According to MACE-MPA-0 (machine-learned potential), Sn3SiS4Se4 (space group P1) has a bulk modulus of 14 GPa.